| Compound | Case | Functional | Remark | log10 k<sub>∞</sub> (s⁻¹), upper bound, 200 °C | log10 k<sub>∞</sub> (s⁻¹), upper bound, 300 °C | log10 k<sub>∞</sub> (s⁻¹), upper bound, 400 °C |
|---|---|---|---|---|---|---|
| gas-phase reaction Hf(iBu)(OMe)3 → Hf(OMe)3 + iBu | - | a collision-limit estimate on PBE0-D3(BJ) | not checked against measurements | -10.5 | -4.8 | -0.8 |
| gas-phase reaction BCl2(iPr-amd) → BCl2 + iPr-amd | iPr-amd: N,N'-diisopropylacetamidinato | a collision-limit estimate on PBE0-D3(BJ) | not checked against measurements | -36.5 | -26.5 | -19.5 |
| gas-phase reaction Ga(NHMe)3 → Ga(NHMe)2 + NHMe | - | a collision-limit estimate on PBE0-D3(BJ) | not checked against measurements | -16.6 | -10.3 | -5.9 |
| gas-phase reaction Si(OMe)3(OSiH3) → Si(OMe)2(OSiH3) + OMe | - | a collision-limit estimate on CCSD(T)//PBE0-D3(BJ) | not checked against measurements | -38.4 | -28.2 | -21.1 |